monoclinic PdSeS (001) in No. 14, 8.7 Å thick film; GGA-PBEsol; surface energy σ: 0.60 J m⁻²
4H-ZnS; GGA-PBEsol; a-axis length: 3.789 Å; c: 12.40 Å; vs measured: a = 3.82, c = 12.48 Å (4H)
triclinic Ga3Al5Sb7As in No. 1; r²SCAN; ΔE_f: -0.27 eV per atom
Sr2MgH6, (10-10) film, about 9 Å thick (on the ordered crystal's own axes), with I for the outermost H; HSE06@PBE; IP: 5.73 eV
ScAl3N4 in Cm; GGA-PBE; a-axis length: 11.66 Å; unit-cell edge length b: 3.227 Å; c: 5.630 Å; mass per unit volume: 3.258 g cm⁻³; average nearest-neighbor distance: 1.925 Å; conventional unit cell angle β: 118.9 degrees
rhombohedral barium niobium vanadium oxide (BaNb2V2O11) in No. 166, neutral vanadium vacancy (Vac_V), 32-site supercell; GGA-PBE; mean outward relaxation of the nearest neighbours around the defect: 0.320 Å; displacement d_max of the most displaced host atom: 0.504 Å
CoAg in R-3m, (11-20) surface, 4.0 Å film; GGA-PBEsol; average nearest-neighbor distance: 2.466 Å; slab thickness d between the centres of the outermost atoms: 2.847 Å; shortest interatomic distance: 2.118 Å
tetragonal scandium aluminum nitride (ScAlN2) in No. 141; RPBE; theoretical minimum direct band gap: 1.082 eV
tetragonal scandium indium nitride (Sc4InN5) in No. 139; PET-OMat-S (machine-learned potential); elastic stiffness c44: 135.5 GPa
half-Heusler YAuSn (110) in No. 216, 4.7 Å thick film; r²SCAN; average nearest-neighbor distance: 2.793 Å; slab thickness d between the centres of the outermost atoms: 2.511 Å; shortest interatomic distance: 2.739 Å
monoclinic SnGe3C4 in No. 6; GGA-PBE; mass per unit volume: 5.805 g cm⁻³; average nearest-neighbor distance: 1.813 Å; a-axis length: 5.791 Å; unit-cell edge length b: 3.339 Å; c: 6.010 Å; conventional unit cell angle β: 108.8 degrees
monoclinic InSe in C2/m; LDA; theoretical minimum direct band gap: 1.167 eV; vs measured: InSe (rhombohedral, R3m): smallest direct gap 1.35 eV
Cs3TaO8 in I-42m, N substituting for O (site 1 of 2), 1 in 16; r²SCAN; a-axis length: 7.463 Å; c: 8.314 Å; mean separation between the doped site and its nearest neighbour (NN): 1.380 Å; ΔV_atom/V_atom: 0.819 %
Sn2BiSb3Te8 in Pm, sheet, 2 layers; PBE0@PBE; EA: 3.98 eV
hexagonal Na-Hg compound NaHg2 (10-10) in No. 191, 4.5 Å thick film; LDA (remark: doubtful: it includes the strain energy of another functional's geometry); surface energy σ: 0.61 J m⁻²
Zr5ScGaTe2 in Amm2; SCAN (remark: doubtful: it includes the strain energy of another functional's geometry); ΔE_f: -0.74 eV per atom